Calculated properties

formula; theory; remark; theoretical insulator gap [eV]
a-La₀.₆Ta₀.₄O₁.₉/GaAs heterojunction; dielectric-dependent PBE0; "a learned potential made the glass; this method failed its lab check"; 5.873